- K2NbO6Sb (Fm-3m): DFT-r2SCAN bulk modulus K 186 GPa
- hafnium niobium molybdenum nitride HfNbMoN3 (R3): DFT-r2SCAN bulk modulus K 322 GPa
- Li-Ba-Cu compound Li9Ba2Cu19 (P-3m1): r2SCAN+rVV10 bulk modulus K 35 GPa
- Ge7SnTe8 (R3m): r2SCAN+rVV10 bulk modulus K 36 GPa
- scandium(II) oxide (ScO) (Fm-3m): DFT-r2SCAN bulk modulus K 193 GPa
- manganese aluminum carbide Mn3AlC (Pm-3m): DFT-r2SCAN bulk modulus K 118 GPa
- PTe2Zr2 (R-3m): r2SCAN+rVV10 bulk modulus K 45 GPa
- vanadium molybdenum carbide VMoC2 (P63/mmc): DFT-r2SCAN bulk modulus K 321 GPa